Computed values

When Fe3VO6 (P-1, no. 2) is calculated with r²SCAN+U, the formation energy is -1.86 eV per atom. When TmPt2Sn (P63/mmc, no. 194) is calculated with r2SCAN, the formation energy is -1.10 eV per atom. We ran r2SCAN on PtBe (P63/mmc, no. 194) and found that its formation energy is -0.58 eV per atom. We ran r2SCAN on InTaO3 (R3, no. 146) and found that its formation energy is -2.45 eV per atom. We ran r2SCAN on TiMoAs (P-62m, no. 189) and found that its formation energy is -0.67 eV per atom. When TiReGe (P4/nmm, no. 129) is calculated with r2SCAN, the formation energy is -0.29 eV per atom. When YbZn2Sb2 (P-3m1, no. 164) is calculated with r²SCAN+rVV10, the formation energy is -0.53 eV per atom. When SnIF (P4/nmm, no. 129) is calculated with r2SCAN, the formation energy is -1.40 eV per atom. When CsCl-type USb is calculated with r2SCAN, the formation energy is -0.58 eV per atom. In experiments on USb (Fm-3m), the formation enthalpy is -139 kJ/mol (298.15 K, direct reaction calorimetry). We ran r²SCAN+rVV10 on RbTlSe (F-43m, no. 216) and found that its formation energy is -0.76 eV per atom. We ran r²SCAN+rVV10 on Li2AgP (P63/mmc, no. 194) and found that its formation energy is -0.35 eV per atom. We ran r²SCAN+rVV10 on Ti3Cd2 (I4/mmm, no. 139) and found that its formation energy is -0.05 eV per atom. We ran r2SCAN on Cr2Be3Si (P63/mmc) and found that its formation energy is -0.20 eV per atom. We ran r²SCAN+rVV10 on Na2PtI6 (P-31m, no. 162) and found that its formation energy is -0.62 eV per atom. We ran r²SCAN+U on CsFeMoF6 (C2, no. 5) and found that its formation energy is -2.66 eV per atom. We ran r2SCAN on Ta4CN3 (R3m, no. 160) and found that its formation energy is -1.14 eV per atom. We ran PBE on ThCu2P2 (P-3m1, no. 164) and found that its formation energy is -0.79 eV per atom. When SbF3 (P63, no. 173) is calculated with r²SCAN+D3, the formation energy is -2.45 eV per atom. Experimentally, SbF3 (orthorhombic, Ama2) has a formation enthalpy of -915.5 kJ/mol, or -2.372 eV/atom (298 K). We ran r2SCAN on MgTiNbSn (Pmmm, no. 47) and found that its formation energy is -0.11 eV per atom. We ran PBE on Ti2Sb (Cmce, no. 64) and found that its formation energy is -0.48 eV per atom. We ran PBE on Ga2Zr3N4 (R-3m, no. 166) and found that its formation energy is -1.01 eV per atom. When MgSi(OH)6 (R3) is calculated with r²SCAN+rVV10, the formation energy is -1.77 eV per atom. We ran r²SCAN+rVV10 on BaMgI4 (Pnma) and found that its formation energy is -1.57 eV per atom. When CoFe2Se4 (P21/m, no. 11) is calculated with r2SCAN, the formation energy is -0.30 eV per atom. When CrOF2 (P3112, no. 151) is calculated with PBE, the formation energy is -2.23 eV per atom. When ordered Ta1.5Nb1.5Sn (R-3, no. 148) is calculated with PBE, the formation energy is -0.10 eV per atom. We ran PBE on Cs5Sr2Sb3 (I4/mmm, no. 139) and found that its formation energy is -0.59 eV per atom. When RuBe3 (Fm-3m, no. 225) is calculated with r2SCAN, the formation energy is -0.22 eV per atom. We ran r2SCAN on CsCuI2 (I-4m2, no. 119) and found that its formation energy is -0.96 eV per atom. We ran PBE on W3B2P2 (Cmmm) (no spin) and found that its formation energy is -0.18 eV per atom. We ran rev-vdW-DF2 on Tl2PbTe2 (R-3m, no. 166) and found that its formation energy is -0.29 eV per atom. When Na2Cd2O3 (C2, no. 5) is calculated with r2SCAN, the formation energy is -1.26 eV per atom.